Calculated properties

Sc5Ti3Mo2B14C3 in P3m1, trigonal was studied in r²SCAN, where its formation energy equals -0.83 eV/atom.